compound; system; functional; Si-O Wiberg bond order (bond to the leaving group); charge of the central Si in Knizia's intrinsic atomic orbital scheme [e]; intrinsic atomic orbital (IAO) charge of the departing oxygen [e]
Int2 of Si-O bond breaking in Si(OSiH3)F2-OSiH3 by F⁻ in aqueous solution (cluster model of SiO2); "2 further explicit waters, etchant at 1 mol/L, associative path; at this point: adduct"; ωB97M-V/SMD//B3LYP-D4; 0.55; 1.93; -1.02
first intermediate in the cleavage of the Si–O bond of the SiO2 cluster model SiF3-OSi(OH)3 by OH⁻ in water; "2 further explicit waters, etchant at 1 mol/L, associative path; at this point: adduct"; ωB97M-V/SMD//B3LYP-D4; 0.68; 2.00; -1.03